| Compound | Symmetry | System | Theory | Remark | Result |
|---|---|---|---|---|---|
| alpha-Al2O3 | R-3c | Hf on Al's site next to N on O's site, charge +1, spin 1/2, about C1 symmetry | PBEsol on HSE06 geometries | - | net spin on all the Al atoms 0.01 electrons; net spin on all the Hf atoms 0.01 electrons; net spin on all the N atoms 0.72 electrons; net spin on all the O atoms 0.25 electrons |
| polar orthorhombic (Pca2_1) ZrO₂, Ca on 3.12% of cation sites, compensating O vacancies on 1.56% of O sites, uncompensated O vacancies on 3.12% of O sites | - | zero stress, single Zr₃₁CaO₆₁ SQS cell, homogeneous polarization switching with polar and spacer layers interchanged | r²SCAN+rVV10 | an electronic state is unsure | mean travel of the anions relative to the cations 0.543 Å; effective charge of an anion over its travel -2.06 e |
| free-standing ZrO₂ slab (parent phase: polar orthorhombic Pca21, orientation: (001), cation layers: 6) | - | polar c axis, 1×2 cell, 2 OH⁻ on the P+ face and 2 H⁺ on the P− face, 1 Ba_Zr + 1 V_O per 53 Å² cell, Ba in the outermost cation layer of the P− face | r²SCAN+rVV10 | not checked against measurements; includes a lasting rearrangement of the host; sensitive to the arrangement of H; the k-mesh can miss a band edge | ionisation energy (polarization's positive face) 6.69 eV; ionisation energy (polarization's negative face) 6.35 eV; electron affinity (polarization's positive face) 2.66 eV; electron affinity (polarization's negative face) 2.32 eV; calculated band gap (counting any surface states) 4.03 eV |
| Ru at the Σ9 symmetric tilt grain boundary with [11̄0] tilt axis and (221) habit plane in fcc Ir | - | one impurity atom per 0.89 nm² | PBEsol | only its sign in r2SCAN was checked against measurements | Rice-Wang change in the work of separation per solute atom (negative if embrittling) (solute at its most stable site on either fracture surface) -0.07 eV |
| cubic InAl₃P₄ | P4̄3m | Ru_Al center, alloy with ordered site occupancies | r²SCAN with HSE06 band edges | - | zero phonon line (electron capture at charge +1) 1.34 eV; relaxation energy (electron capture at charge +1) 0.19 eV; mean phonon energy (electron capture at charge +1) 36 meV; lower bound on the Huang Rhys factor (electron capture at charge +1) 5.3; classical barrier to nonradiative capture (electron capture at charge +1) 1.67 eV; emission width at 300 K (electron capture at charge +1) 0.25 eV |
| the gas-phase dissociative ionization e⁻ + InCl2(hfac) → InCl2⁺ + hfac + 2 e⁻ | - | hfac: hexafluoroacetylacetonato | r²SCAN-D4//ωB97X-D3(BJ) | not checked against measurements | thermochemical threshold energy at 0 K 11.92 eV |
| cubic gallium(III) arsenide | F4̄3m | Te substituting for As at the Ga core of the Lomer edge dislocation, Burgers vector 1/2⟨110⟩, line along ⟨110⟩, glide plane (001), core structure: 5/7 ring, one defect per 16.0 Å of line | dielectric-dependent r²SCAN hybrid on r²SCAN geometries | the same calculation in r2SCAN missed its lab check in Si; includes the potential of a charged line, which depends on the cell; the crystal between the cell's cores is strongly sheared | binding energy to the dislocation (positive if they attract, charge +1) 0.85 eV |
| symmetric Σ17 (530)[001] tilt boundary in bcc Mo with Ni atoms at the interface | - | substitutional at Mo site, 3.46 solute atoms/nm² | PBEsol + Landauer transport | the same calculation in r2SCAN missed its lab check on pure metals' clean boundaries; may not be converged | specific resistance added to the clean boundary's -0.065 fΩ m²; specific resistance 0.746 fΩ m²; mean electron reflection probability 48.0 %; Landauer conductance per area 0.6430 ×10¹⁵ S/m² |